crystal & theory & F-Si bond length within the adsorbate [Å] & Si-I bond length within the adsorbate [Å] \\
\hline
SiF$_{3}$I on Si-terminated NiSi$_{2}$(111) & rev-vdW-DF2 & 1.58 & 2.41 \\